First-principles data

At the LAK on r²SCAN geometries level, a Ga atom (bonded to 4 O; 3.99 Å from the defect) at an O vacancy holding two H (charge +2; as one H on metal and a hydroxyl; the missing O was bonded to 2 Ga and 1 Zn; nearest metals Ga at 1.9 Å, Ga at 1.9 Å, Ga at 2.9 Å, Zn at 3.0 Å and Zn at 3.3 Å) in amorphous Ga-Zn mixed oxide with a molar Ga-to-Zn ratio of 1:2 (remark: such values missed their lab check; a learned potential made the glass) shows a NQCC C_Q for Ga-71 of -16.2 MHz.

At the HSE06 hybrid DFT level, Ag on In's site in bixbyite In2O3 [Ia-3] (charge +1, spin 1/2, on the In site with 6 O at a mean 2.18 Å, about Ci symmetry, nucleus: In with 6 O at 2.13 to 2.28 Å, 3.37 Å from the atom with the most spin, mean of 2 alike) shows a ¹¹⁵In nuclear quadrupole coupling constant of 173 MHz, a ηQ of 0.58, a N↑ − N↓ in the atom's Voronoi cell of -0.003 electrons, a PAW-sphere s spin population of the atom of -0.002 electrons and a p contribution to the site's PAW-sphere spin magnetisation of -0.002 electrons.

At the DD-r²SCAN + one-dimensional multiphonon theory with HSE06 coupling level, a gallium monovacancy neighboring a nitrogen-for-oxygen substitution in beta-Ga2O3 (with the Ga site 4-coordinated by O (⟨d⟩ = 1.84 Å) and the O site 3-coordinated by Ga (⟨d⟩ = 1.87 Å), net spin moment 0 μ_B at q = +2, 1 μ_B at q = +1) (remark: one charge is never the lowest (negative U); the same atoms are lower as another defect; it has rearranged away from the named sites; from an extrapolated curve; such values missed their lab check badly, and real capture can be far faster) shows a direct multiphonon electron capture cross-section at 300 K, charge state +2 of 3.8e-15 cm².

At the B2GP-PLYP-D3(BJ)//ωB97X-D3(BJ) level, the gas-phase ion-pair formation e⁻ + TeMe(SMe) → TeMe⁻ + SMe⁺ (rearranged) + e⁻ (remark: not checked against measurements) shows a thermodynamic threshold (T = 0 K) of 8.42 eV.

At the r²SCAN on HSE06 geometries level, a phosphorus-for-silicon substitution neighboring a chlorine-for-carbon substitution in 4H-SiC [P63mc] (4H, Q = +1, total spin S = 1/2, h-site C and h-site Si, approximate Cs site symmetry) shows a summed spin population Σρ(C) of 0.27 electrons, a summed spin population Σρ(Cl) of 0.02 electrons, a summed spin population Σρ(P) of 0.00 electrons and a summed spin population Σρ(Si) of 0.71 electrons.

According to r²SCAN+rVV10, the band of the torsion of OH bonded to Ga (one mode per cell) at the reacting site after the step O-H* + O-AlMe2* → (O)2AlMe* + CH4 (earlier: AlMe3 monomer binds at O-H and loses Me as CH4) on OH-terminated amorphous InGaZnO4 (6.9 OH nm⁻²) (simulation cell of 1.2 nm²) (remark: not checked against measurements; one small patch, and a learned potential made the glass; noisy force constants; the product may have lower forms) has an IR intensity per cell from the dynamic dipole normal to the surface of 9.0 km/mol.

According to harmonic transition-state theory on RPBE//rev-vdW-DF2, the reaction Ni(dmap)2* → Ni(dmap)* + dmap* on Ni/Si-terminated NiSi(111) precovered with 5.2 Cl per nm² (1.54 nm² cell, dmap: 1-dimethylamino-2-propoxide) (remark: the layer rearranges into a higher form than its reference, and a lower one may exist; the search may have missed a lower arrangement of the layer; a lower path may have been missed; may be too fast, as any rise to the separated fragments isn't counted; the reactant is unbound in this method, so this means little) has a log10(kf/s⁻¹) at 200 °C of 13.0, a log10(kf/s⁻¹) at 300 °C of 13.1 and a log10(kf/s⁻¹) at 400 °C of 13.1.

According to transition-state theory on r²SCAN+rVV10, the reaction O-H* + GeI4 → O-GeI3* + HI (first ligand exchange) on hydroxylated m-HfO2(-111) with 2.3 terminal and 2.3 bridging OH per nm² (simulation cell of area 1.31 nm²) (remark: this method missed its lab check on barriers; the products lie above the transition state; the saddle may be that of another motion) has a log10 of the reaction rate per free site (s⁻¹) from the gas phase at 1 Torr and 400 °C of 4.0, a lg(k/s⁻¹) from an intermediate at 100 °C of 9.2, a lg(k/s⁻¹) from an intermediate at 200 °C of 10.0, a lg(k/s⁻¹) from an intermediate at 300 °C of 10.4 and a lg(k/s⁻¹) from an intermediate at 400 °C of 10.8.

According to rev-vdW-DF2, the reaction SiH3CH3* → SiH2CH3* + H* on Si-terminated tetragonal MoSi2(112) precovered with 16.9 F per nm² (1.24 nm² cell) (remark: this method missed its lab check on clean surfaces' barriers; the layer has a lower arrangement that the search missed; the surface itself rearranges; the layer rearranges into a higher form than its reference, and a lower one may exist; may include a further rebuilding of the surface; only an estimate, as no saddle converged) has a transition-state energy relative to the gas-phase reactant of 1.27 eV.

At the HSE06 hybrid DFT level, a nitrogen antisite on the boron site in hexagonal BN (at the measured lattice, charge +1, spin 1/2, about D3h symmetry, nucleus: N with 3 B at 1.42 to 1.46 Å, 2.89 Å from the atom with the most spin, mean of 3 alike) shows a p contribution to the site's PAW-sphere spin magnetisation of 0.018 electrons.

At the HISS level, the nitrogen interstitial neighboring a substitutional tin impurity in diamond cubic Si [Fd-3m] (total magnetic moment 0 μB for q = +1 and 1 μB for q = 0) shows a ΔQ in the one-dimensional configuration coordinate diagram (+1/0) of 1.58 amu^½ Å and a ΔR_max between charge states +1 and 0 of 0.08 Å.

According to HSE06 (partly with r²SCAN force constants) + T-matrix and Boltzmann transport, a tantalum-for-gallium substitution in cubic GaAs (defect charge +1, spin moment 1 μB, 1×10²⁰ defects per cm³, phonon-electron scattering not included) (remark: the same calculation in r2SCAN missed its lab check on dopants that give free carriers; the defect's scattering is probably a little low; leaves out scattering by the defect's spin or reorientation; from a small supercell, whose images affect the defect strongly; rough, as its distortion may be an artifact of one k-point; the force constants are rough) has a LTC at 300 K with the defect modelled solely by changes in interatomic force constants of 26.1 W/(m K).

According to harmonic transition-state theory on optB88-vdW//rev-vdW-DF2, the reaction CH2C(CH)O* → CHC(CH)O* + H* on Al/Ru-terminated RuAl(110) (remark: the same calculation in rev-vdW-DF2 missed its lab check on barriers) has a log10(kf/s⁻¹) at 200 °C of 2.2, a log10(kf/s⁻¹) at 300 °C of 4.1, a log10(kf/s⁻¹) at 400 °C of 5.4 and a log10 of the site-normalized backward rate constant in s⁻¹ at unit coverages, 300 °C of 6.3.

According to r²SCAN+rVV10//rev-vdW-DF2, the sublimation Al2(C6H15OSi)4H2(s) → Al2(C6H15OSi)4H2(g) (C6H15OSi has SMILES CC(C)(C)[Si](C)(C)[O-]) (molecular crystal, space group Pbcn, 4 formula units per primitive cell) (remark: the same calculation in rev-vdW-DF2 missed its lab check on differences between like compounds) has a static sublimation energy without vibrational contributions of 158.3 kJ/mol and an enthalpy of sublimation at 298 K, estimated as the static sublimation energy minus 2RT of 153.4 kJ/mol.

According to r²SCAN+rVV10, the band of the S-H stretch of SH bonded to Hf (one mode per cell) at the reacting site after the step O-Hf(OMe)3* + H2S → O-Hf(OMe)2(SH)* + MeOH (earlier: Hf(OMe)4 monomer binds at O-H and loses OMe as MeOH) on α-cristobalite SiO2(101) with 4.9 single silanols per nm² (1.6 nm² cell) (remark: not checked against measurements; the product may have lower forms) has an IR intensity per cell from the dynamic dipole normal to the surface of 0.2 km/mol.

At the binary-encounter-Bethe (BEB) theory on G0W0 levels//ωB97X-D3(BJ) level, gaseous SiEtCl2 (name: dichloro(ethyl)silicon) (remark: not checked against measurements) shows a rate coefficient for ionization by electron impact (Maxwell–Boltzmann distribution, k_BT_e = 2 eV) of 3.8e-16 m³/s, a rate coefficient for ionization by electron impact (Maxwell–Boltzmann distribution, k_BT_e = 3 eV) of 3.2e-15 m³/s, a rate coefficient for ionization by electron impact (Maxwell–Boltzmann distribution, k_BT_e = 5 eV) of 2.2e-14 m³/s and a rate coefficient for ionization by electron impact (Maxwell–Boltzmann distribution, k_BT_e = 10 eV) of 1.1e-13 m³/s.